[rev-vdW-DF2] HfSTe (P2₁/m, no. 11): volume per atom = 27.1 Å³ per atom
[r²SCAN+D3(BJ)] Ge₁₀H₁₆O₅ (P1, no. 1), at 2 GPa: calculated lowest direct bandgap = 3.450 eV
[WC] HfFePd6 (P4/mmm), -2.4% biaxial strain in the (001) plane: N(E) within ~0.2 eV of EF = 0.458 states/eV per atom, electron spin polarization in an energy window around EF = -17.25 %, largest on-site spin moment = 3.368 μB
[r2SCAN meta-GGA] BaSrZrTaO₆ (P4/nmm, no. 129), +0.75% shear strain between [001] and [110]: calculated electronic band gap = 0.00 eV
[r²SCAN+D3(BJ)] Ti3Se2Te4 (P-3m1): c33 = 37.66 GPa, c44 = 16.21 GPa, Poisson's ratio (Voigt–Reuss–Hill average) = 0.222
[SevenNet-l3i5 (machine-learned potential)] diyttrium carbide electride, -0.75% biaxial strain in the (10-10) plane: energy relative to the unstrained structure = 1.049 meV/atom, mean in-plane normal stress in the tension-positive convention = -0.981 GPa
[rev-vdW-DF2] ReSTe (Cm): N(E) within ~0.4 eV of EF = 0.352 states/eV per atom
[r2SCAN meta-GGA] Ti₅Co₃ (P4/mmm, no. 123), at 3 GPa: N(E) within ~0.2 eV of EF = 0.685 states/eV per atom, electron spin polarization in an energy window around EF = 17.44 %, largest on-site spin moment = 1.295 μB
[HLE17] Pb₂SeBr₂ (R-3m, no. 166), -2.4% uniaxial strain along [1-100]: calculated electronic band gap = 2.28 eV
[DFT (PBEsol)] ZnGa₂AsPO₇ (R3, no. 146): CBM effective mass = 0.66 m0
[MVS] Pd4Cu3Ge (I4/mmm): calculated electronic band gap = 0.00 eV
[r2SCAN meta-GGA] NbPt4Se8Te2 (P3m1): N(E) within ~0.4 eV of EF = 0.300 states/eV per atom